Calculated properties

Crystal	Symmetry	Case	Method	Remark	ΔH_f [eV atom⁻¹]
NbRh₅	Cmmm, orthorhombic	-	PET-OMAD-S (machine-learned potential)	-	-0.34
Rb₂CdCl₂Br₂	I4/mmm, tetragonal	-	BEEF-vdW	doubtful: it includes the strain energy of another functional's geometry	-1.68
HfNbNiSi₂	C2/m, monoclinic	-	HSE	doubtful: it includes the strain energy of another functional's geometry	-0.86
FrCuF3	I4/mcm	-	PET-MAD-S 1.6 (machine-learned potential)	-	-2.34
Ga₄TeS₃	Cm, monoclinic	sheet, 1-layer	rVV10	-	-0.55
HfZrTi2S4Se4	C2/m	-	vdW-DF2	-	-1.41
MgRh₂Zn₃	P2₁/m, monoclinic	-	GGA-PBEsol	-	-0.37
Pb₄Sb₂O	I4mm, tetragonal	-	r²SCAN	-	-0.30
Nb₄Mn₄Ni₄AlGa₃	P4̄3m, cubic	-	HSE	doubtful: it includes the strain energy of another functional's geometry	0.13
Au₉In₃BiSb₂	R3, rhombohedral	-	WC	doubtful: it includes the strain energy of another functional's geometry	0.02
Ti₃Mo₂C₅	C2/m, monoclinic	-	HSE	-	-0.64
Ti₆AlSnC₂	Fm3̄m, cubic	-	LDA	-	-0.67